Computed values

## C-decorated Σ5 (310)[001] symmetric tilt grain boundary in bcc Mo, interstitial, 1.27 solute atoms per nm²
r²SCAN + Landauer transport results
remark: this method missed its lab check on pure metals' clean boundaries; may not be converged
Δγ_GB (specific resistance change from the clean GB): 0.096 fΩ m²
resistance–area product (RA): 0.762 fΩ m²
mean electron reflectance: 48.3 %
ballistic Landauer conductance per unit area: 0.6338 ×10¹⁵ S/m²

## Mn substituting for Al at the (211) twin boundary in θ-CuAl2, 2.71 solute atoms per nm²
r²SCAN + Landauer transport results
remark: this method missed its lab check on pure metals' clean boundaries; may include another fault beside the boundary; what a magnetic solute adds depends strongly on the functional; may not be converged
Δγ_GB (specific resistance change from the clean GB): 0.208 fΩ m²
resistance–area product (RA): 1.12 fΩ m²
mean electron reflectance: 51.6 %
ballistic Landauer conductance per unit area: 0.4604 ×10¹⁵ S/m²